Simulation summary

[DFT-r2SCAN] Ni₂Zn₂Ga (I4/mmm): volume = 12.1 Å³/atom